Computed values

We ran harmonic transition-state theory on optB88-vdW//rev-vdW-DF2 on scission of surface-bound AlH(CH3)2I into surface-bound AlH(CH3)I and CH3 on the Al/Sc termination of Al3Sc(111) (remark: the same calculation in rev-vdW-DF2 missed its lab check on barriers; only an estimate, as no saddle converged; further bonds break past the saddle) and found that its log10(k_1/s⁻¹), forward step, T = 200 °C is 2.5, its log10(k_1/s⁻¹), forward step, T = 300 °C is 4.4, its log10(k_1/s⁻¹), forward step, T = 400 °C is 5.7 and its 300 °C reverse rate constant per site at unit coverages, log10(k/s⁻¹) is 4.8.